Ca3Zn in Pm-3m, on the lattice of Ca3Mg; PBEsol (remark: doubtful); mean Fermi velocity 2.912 10⁵ m/s
HfTiMoNi in P4mm; vdW-DF3-opt2 (remark: doubtful); mean Fermi velocity 3.114 10⁵ m/s
SnP3 in Pmm2; PBEsol+D3(BJ) (remark: doubtful); mean Fermi velocity 6.215 10⁵ m/s
Ba2CoGa in R3m, on the lattice of Ba2PtGa; TM (remark: doubtful); mean Fermi velocity 1.782 10⁵ m/s
AuInPd2 in P4mm; PBEsol (remark: doubtful); mean Fermi velocity 7.347 10⁵ m/s
MgPt2In in P4/mmm; LDA (remark: doubtful); mean Fermi velocity 9.616 10⁵ m/s
Cd2Zn in C2/m; optB86b-vdW (remark: doubtful); mean Fermi velocity 12.99 10⁵ m/s
Ca2NiPd in Fm-3m, lattice fixed to that of Ca2PtPd; TPSS (remark: doubtful); mean Fermi velocity 4.262 10⁵ m/s; largest spin moment on one atom 0.001 μB
Hf2PdIr in Fm-3m; r2SCAN+rVV10 (remark: doubtful); mean Fermi velocity 4.921 10⁵ m/s
L12 VPt3, +1.5% [001] uniaxial strain; PBEsol (remark: doubtful); mean Fermi velocity 2.476 10⁵ m/s
SnBi3 in Pmm2; vdW-DF3-opt2 (remark: doubtful); mean Fermi velocity 6.011 10⁵ m/s
AlC2 in P6/mmm, lattice fixed to that of AlB2; HSE06; mean Fermi velocity 9.200 10⁵ m/s
ordered In0.5Ga0.5Te in P4/mmm, 6 GPa; MVS (remark: doubtful); mean Fermi velocity 7.933 10⁵ m/s
Sr2RuGa in R3m; GAM (remark: doubtful); mean Fermi velocity 3.088 10⁵ m/s
Hf2MoFe in Fm-3m; r2SCAN-L (remark: doubtful); mean Fermi velocity 3.308 10⁵ m/s
ZrS in P4/nmm; HSE06 (remark: doubtful); mean Fermi velocity 6.225 10⁵ m/s
PdPtSb2 in P-3m1; LDA (remark: doubtful); mean Fermi velocity 7.132 10⁵ m/s
SnTe2 in P-3m1; LDA (remark: doubtful); mean Fermi velocity 9.161 10⁵ m/s
TaGa in Cmmm; PBEsol; mean Fermi velocity 5.641 10⁵ m/s; Drude plasma energy (mean over directions) 5.434 eV; resistivity times mean free path, ρλ (mean over directions) 12.29 10⁻¹⁶ Ω m²
CoMo in Pm-3m; r2SCAN (remark: not the ground state; doubtful); mean Fermi velocity 5.046 10⁵ m/s
Sr2CuGa in R3m; r2SCAN+SOC (remark: doubtful); mean Fermi velocity 3.043 10⁵ m/s
CdNbNi2 in P4/mmm; r2SCAN+rVV10 (remark: doubtful); mean Fermi velocity 3.849 10⁵ m/s
PtAg3 in Pm-3m, 4 GPa; HSE06; mean Fermi velocity 10.44 10⁵ m/s
Ba2SrMg in P4/mmm, lattice fixed to that of Ba2SrZn; HSE12s (remark: doubtful); mean Fermi velocity 2.010 10⁵ m/s